Simulation summary

As₂GaIn₂Sb [P3m1, No. 156] by PW91 => D(E) averaged from about 0.4 eV below to about 0.4 eV above E_F 0.075 states/eV per atom